DFT results

Crystal  Symmetry  System  Method  Remark  Result
HfO2(001) (monoclinic, aminated, 3.8 bridging NH2 + 3.8 bridging OH per nm²)  -  N atom (in F2N; bonded to 2 F, and to N of the surface) of reacted NF3 (split into F2N (on N) and F (on Hf)), coverage 0.95 per nm²  r2SCAN ΔSCF on r2SCAN+rVV10 geometries  its lab check passed, but had no case like this; the surface is metastable, as it has a lower form; other products may be lower; less sure, as electrons probably drifted into a level that the hole pulls down  core-level N 1s binding energy (from the vacuum level of the adsorbate-free surface, calibrated to one measured line) 409.94 eV
hydroxylated α-Al2O3(0001), with 15.3 bridging OH per nm²  -  band of the bend of OH bonded to two Al (mixed with the antisymmetric Mo-F stretch of F bonded to Mo; the 7th highest in wavenumber of 7 such; one mode per cell) at the reacting site before the step O-H* + (O)2MoF4* → (O)3MoF3* + HF (earlier: MoF6 binds at O-H and loses F as HF, then the grafted group loses F as HF to another O-H), 1.4 nm² cell  rev-vdW-DF2  not checked against measurements; less sure, as it couples to atoms that were held  infrared intensity (per cell, field normal to the surface) 0.6 km/mol
wurtzite AlN  P63mc  Ir on Al's site, charge 0, spin 1, about C3v symmetry, nucleus: Al with 4 N at 1.85 to 1.89 Å, 3.16 Å from the atom with the most spin, mean of 6 alike  HSE06 hybrid DFT  the isotropic part lacks core polarization  principal ²⁷Al hyperfine value (smallest in size) 5.39 MHz; principal ²⁷Al hyperfine value (middle in size) 6.51 MHz; principal ²⁷Al hyperfine value (largest in size) 7.89 MHz
clean (111) surface of iridium  -  band of the Ir-H stretch of IrH bonded to 9 Ir and Si (one mode per cell) at the reacting site before the step SiH3* → SiH2* + H* (earlier: SiH4 dissociates at its bond to H), 1.0 nm² cell  r2SCAN+rVV10  such values missed their lab check in r2SCAN+rVV10; one H had left the Si atom beforehand, which the equation doesn't show  harmonic wavenumber 2108 cm-1; anharmonic wavenumber (Morse estimate) 2029 cm-1; harmonic wavenumber with D in place of H 1494 cm-1